| compound | system | method | remark | ⁶⁷Zn NMR quadrupolar coupling parameter C_Q [MHz] |
|---|---|---|---|---|
| amorphous InGaZnO4 | Zn atom (bonded to 4 O and 1 H; to 5 O without the defect; 1.75 Å from the defect) at interstitial H (charge -1; as H on metal; nearest metals Zn at 1.6 Å, Zn at 1.8 Å, Ga at 2.6 Å, Zn at 2.7 Å and In at 3.2 Å) | LAK on r2SCAN geometries | such values missed their lab check; a learned potential made the glass; usually not the lowest form at this charge | -15.3 |